Simulation summary

* YCuP (P-6m2): DFT-r2SCAN formation enthalpy -1.14 eV atom⁻¹
* Rb2TlScBr6 (R-3): r2SCAN+rVV10 formation enthalpy -1.78 eV atom⁻¹